Calculated properties

| compound | system | theory | remark | O K-edge XAS onset shift vs. the same atom in the defect-free structure [eV] | shift of the intensity-weighted mean energy of the O K-edge absorption vs. the same atom with the defect absent [eV] |
|---|---|---|---|---|---|
| InGaZnO4 (amorphous) | O atom (neighbours In at 2.12 Å (which has 4 O), Ga at 2.12 Å (6 O), In at 2.13 Å (6 O), In at 2.42 Å (6 O); 2.21 Å from the defect) at an O vacancy (charge +2; the missing O was bonded to 3 In and 1 Ga; nearest metals In at 2.1 Å, Ga at 2.3 Å, In at 2.5 Å, In at 3.0 Å and Ga at 3.3 Å) | r2SCAN with a full core hole | such values missed their lab check; a learned potential made the glass; includes a lasting rearrangement of the glass | -0.24 | -0.38 |